Simulation summary

formula & space group & method & inverse screening length μ [Å⁻¹] \\
\hline
CaB2C6 & Fmm2 & a fit to the RPA's screening (on r²SCAN's bands) & 1.25 \\